DFT results

1. RbBaIrH6 (F-43m): r2SCAN volume 15 Å^3/atom
2. orthorhombic dilithium imide (Li2NH) (Pnma): r2SCAN volume 8 Å^3/atom
3. rhombohedral Al3NbO6 (R3m): r2SCAN volume 10 Å^3/atom
4. Zn2Si2O3(BO3)2 (P-4): r2SCAN+rVV10 volume 14 Å^3/atom